Simulation summary

## Mg3In2O6 (space group R3m)
GW (G₀W₀@HSE06) results
calculated band gap: 3.5 eV

## SrIn₂H₂ (space group P-3m1, No. 164)
optB88-vdW results
calculated band gap: 0.0 eV

## ScIn₂AlN₄ (space group Amm2, No. 38)
WC results
calculated band gap: 1.2 eV

## Y₂In₃Ga₃N₈ (space group P3m1, No. 156), on the lattice of Sc2In3Ga3N8
DFT (r2SCAN) results
calculated band gap: 1.1 eV

## Sr₂ZnCuAs₂ (space group P-6m2, No. 187)
DFT (r2SCAN) results
calculated band gap: 0.0 eV

## α-Ti, -1% uniaxial strain along [11-20]
TM results
calculated band gap: 0.0 eV
experimental value: unstrained Ti (P63/mmc): band gap = 0 eV (a metal, no gap)

## BaAsF (space group Cmcm, No. 63), +1% biaxial strain in the (001) plane
r²SCAN+SOC results
calculated band gap: 0.0 eV

## Al₂Se₂ClBr (space group Cm, No. 8)
PBEsol+D3(BJ)-ATM results
calculated band gap: 2.8 eV